With r2SCAN ΔSCF on r2SCAN+rVV10 geometries, we obtain for a Xe atom (bonded to 2 F) of intact adsorbed XeF2 on clean GaN(10$\bar{1}$0) (coverage 1.01 per nm²) (remark: its lab check passed, but had no case like this; at best metastable, as a reacted form is lower; less sure, as electrons probably drifted into a level that the hole pulls down) a binding energy E$_{b}$ of the xenon 3d5/2 level with respect to the vacuum level of the surface without adsorbates (calibrated to one measured line) of 675.73 eV.
Calculations on the reaction SiI2(CH3)2* → SiI2CH3* + CH3* on Cu(111) with RPBE//rev-vdW-DF2 (remark: the path may rise further; only an estimate, as no saddle converged; further bonds break past the saddle; the top lies below the separated reactants or products) yield an apparent activation energy relative to the gas-phase reactant of 1.08 eV.
With r2SCAN, we obtain for $\mathrm{Ag_{Hf}}$ in ordered Hf$_{0.5}$Zr$_{0.5}$O$_{2}$ [Pc] (net spin 0 μB at charge -1 and 1 μB at charge -2) (remark: the host also self-traps holes; such barriers missed their lab check, and real ones can be far lower) a hole capture barrier E$_{b}$ (classical, CCD, initial charge state q = -2) of 0.10 eV and a nonradiative hole capture barrier in the Marcus approximation, charge state -2 before capture of 0.05 eV.
With HSE06, we obtain for $\mathrm{Pt_{Al}}$ in wurtzite AlN [P6$_{3}$mc] (charge 0, spin 3/2, about C3v symmetry, nucleus: Al with 4 N at 1.88 to 1.89 Å, 3.14 Å from the atom with the most spin, mean of 3 alike) a ²⁷Al nuclear quadrupole coupling constant (NQCC) of 2.38 MHz, an EFG asymmetry parameter η of 0.20, a net spin within the atom's Voronoi cell of 0.008 electrons and a d-orbital spin population in the atom's PAW sphere of 0.003 electrons.